{"compound": "BaLa4Te5", "space_group": "C2/m", "method": "r2SCAN+rVV10", "avg. Bader vol. (Ba) [Å^3]": 27.9, "avg. Bader vol. (La) [Å^3]": 25.2, "avg. Bader vol. (Te) [Å^3]": 44.6}
{"compound": "SrBaGe", "space_group": "P4/nmm, #129", "method": "r2SCAN", "avg. Bader vol. (Ba) [Å^3]": 35.4, "avg. Bader vol. (Sr) [Å^3]": 22.5, "avg. Bader vol. (Ge) [Å^3]": 55.0}
{"compound": "Bi6IrRh", "space_group": "P-1, #2", "method": "r2SCAN+rVV10", "avg. Bader vol. (Rh) [Å^3]": 20.6, "avg. Bader vol. (Ir) [Å^3]": 23.5, "avg. Bader vol. (Bi) [Å^3]": 28.7}
{"compound": "PtAgTe4", "space_group": "C2/m, #12", "method": "r2SCAN+rVV10", "avg. Bader vol. (Ag) [Å^3]": 19.8, "avg. Bader vol. (Pt) [Å^3]": 20.9, "avg. Bader vol. (Te) [Å^3]": 28.3}
{"compound": "ordered Sr0.5Ca0.5Zn", "space_group": "Fm-3m, #225", "method": "r2SCAN", "avg. Bader vol. (Sr) [Å^3]": 20.9, "avg. Bader vol. (Ca) [Å^3]": 16.5, "avg. Bader vol. (Zn) [Å^3]": 35.1}
{"compound": "AlTiZrHf", "space_group": "I-4m2, #119", "method": "r2SCAN", "avg. Bader vol. (Hf) [Å^3]": 21.1, "avg. Bader vol. (Zr) [Å^3]": 19.3, "avg. Bader vol. (Ti) [Å^3]": 15.0, "avg. Bader vol. (Al) [Å^3]": 22.4}
{"compound": "ordered Ba2Ge0.5Si0.5", "space_group": "R-3m, #166", "method": "r2SCAN", "avg. Bader vol. (Ba) [Å^3]": 35.3, "avg. Bader vol. (Ge) [Å^3]": 57.8, "avg. Bader vol. (Si) [Å^3]": 57.4}
{"compound": "GaAu6AgBa2", "space_group": "R-3m, #166", "method": "r2SCAN", "avg. Bader vol. (Ba) [Å^3]": 29.2, "avg. Bader vol. (Ag) [Å^3]": 20.6, "avg. Bader vol. (Au) [Å^3]": 26.9, "avg. Bader vol. (Ga) [Å^3]": 12.9}
{"compound": "IrPd2Zn3", "space_group": "P4/mmm", "method": "r2SCAN", "avg. Bader vol. (Ir) [Å^3]": 18.0, "avg. Bader vol. (Pd) [Å^3]": 16.5, "avg. Bader vol. (Zn) [Å^3]": 10.5}
{"compound": "In2Pt7Ba3", "space_group": "R-3m, #166", "method": "r2SCAN", "avg. Bader vol. (Ba) [Å^3]": 23.2, "avg. Bader vol. (Pt) [Å^3]": 22.4, "avg. Bader vol. (In) [Å^3]": 16.4}
{"compound": "OsRa3O6", "space_group": "I4/m, #87", "method": "r2SCAN", "avg. Bader vol. (Ra) [Å^3]": 27.0, "avg. Bader vol. (Os) [Å^3]": 10.1, "avg. Bader vol. (O) [Å^3]": 14.5}
{"compound": "Rh5VZr2", "space_group": "Pbam, #55", "method": "r2SCAN", "avg. Bader vol. (Zr) [Å^3]": 12.0, "avg. Bader vol. (V) [Å^3]": 9.8, "avg. Bader vol. (Rh) [Å^3]": 17.9}
{"compound": "Sb2O2Se", "space_group": "I4/mmm, #139", "method": "r2SCAN", "avg. Bader vol. (Sb) [Å^3]": 16.9, "avg. Bader vol. (O) [Å^3]": 11.8, "avg. Bader vol. (Se) [Å^3]": 27.4}
{"compound": "TiMnCo2Ir2In2", "space_group": "P-4m2", "method": "r2SCAN", "avg. Bader vol. (Ti) [Å^3]": 9.4, "avg. Bader vol. (Mn) [Å^3]": 11.0, "avg. Bader vol. (Co) [Å^3]": 13.2, "avg. Bader vol. (Ir) [Å^3]": 21.5, "avg. Bader vol. (In) [Å^3]": 14.5}
{"compound": "SnGa4In5", "space_group": "Cm, #8", "method": "r2SCAN", "avg. Bader vol. (In) [Å^3]": 25.1, "avg. Bader vol. (Ga) [Å^3]": 21.2, "avg. Bader vol. (Sn) [Å^3]": 28.6}
{"compound": "Zn2Tl3NaF8", "space_group": "P-3m1, #164", "method": "r2SCAN", "avg. Bader vol. (Na) [Å^3]": 7.8, "avg. Bader vol. (Tl) [Å^3]": 28.2, "avg. Bader vol. (Zn) [Å^3]": 10.8, "avg. Bader vol. (F) [Å^3]": 15.6}